Calculated properties

| compound | space group | case | theory | remark | specific surface energy [J m⁻²] |
|---|---|---|---|---|---|
| LaNiSb(11-20) | P63/mmc | 10.9 Å slab | r2SCAN+rVV10 | - | 1.36 |
| TaRhCoZn(1 1 0) | F-43m | 8.5 Å slab | hybrid DFT (HSE06) | doubtful: it includes the strain energy of another functional's geometry | 2.38 |
| BaZn2(1 1 0) | Imma | 4.2 Å slab | HISS | doubtful: it includes the strain energy of another functional's geometry | 0.49 |
| Cs2TlSb(1 0 0) | Imm2 | 9.2 Å slab | DFT-PBEsol | - | 0.24 |
| Rb2YScS4(11-20) | P-3m1 | 7.8 Å slab | DFT-PBEsol | - | 0.55 |
| WCo2Al | P4/mmm | (110) surface, 5.7 Å film | DFT (r2SCAN) | - | 3.03 |
| Ag2SO3(0 0 1) | P21/c | 14.1 Å slab | hybrid DFT (HSE06) | - | 0.21 |
| YScO3(10-11) | R-3 | 9.1 Å slab | r2SCAN+D3(BJ)-ATM | - | 1.98 |
| Cd2ZnS2Te(0 1 0) | Cm | 6.2 Å slab | DFT (LDA) | doubtful: it includes the strain energy of another functional's geometry | 0.45 |
| Au3In5Sn(0 1 0) | Imm2 | 13.9 Å slab | vdW-DF3-opt1 | doubtful: it includes the strain energy of another functional's geometry | 0.74 |
| CsLaTe2 | R-3m | (11-20) surface, 14.1 Å film | DFT (r2SCAN) | - | 0.43 |
| MgZrSn | P4/nmm | (001) surface, 7.8 Å film | DFT (r2SCAN) | - | 1.25 |
| TlHF2 | I4/mcm | (100) surface, 5.9 Å film | hybrid DFT (HSE06) | - | 0.11 |
| Sc2CS | P63/mmc | (11-20) surface, 3.4 Å film | DFT (r2SCAN) | - | 1.36 |
| CuInGa3 | P21/m | (010) surface, 5.8 Å film | HSEsol | doubtful: it includes the strain energy of another functional's geometry | 0.78 |
| Mg3YSc3 | P63/m | (0001) surface, 5.2 Å film | r2SCAN+D3(BJ)-ATM | - | 1.17 |